According to RPA@r²SCAN, BaPt2Sn2 in I4/mmm has a formation energy of -0.74 eV/atom. According to vdW-DF-C09, HfW2Si6 in C222 has a formation energy of -0.40 eV/atom. According to HSE06, ordered Au5Sn0.5Ge0.5 in No. 2 has a formation energy of 0.03 eV/atom. At the PBEsol level, NaLi2YP2 in P-3m1 shows a formation energy of -0.94 eV/atom. At the r²SCAN+D3(BJ) level, Nb3VO10 (niobium vanadium oxide) in No. 6 shows a formation energy of -2.70 eV/atom. At the HSE06 level, Ba2LuFeO6 (barium lutetium iron oxide) in No. 225 (remark: not the ground state) shows a formation energy of -2.47 eV/atom. At the r2SCAN level, NbMo3Pd8 in C2/m shows a formation energy of -0.19 eV/atom. According to LDA, Ga2Si4O11 in No. 2 (remark: doubtful: it includes the strain energy of another functional's geometry) has a formation energy of -2.81 eV/atom. According to PBEsol, InGa2N2Sb in No. 8 has a formation energy of -0.02 eV/atom. According to LDA, ordered GaTa0.5Nb0.5O4 in No. 65 (remark: doubtful: it includes the strain energy of another functional's geometry) has a formation energy of -2.72 eV/atom. At the PBEsol level, ordered Sr0.5Ca0.5InSn4 in No. 12 shows a formation energy of -0.30 eV/atom. According to HSE06, Sr2RuRhFe2Si4 in C222 has a formation energy of -0.36 eV/atom.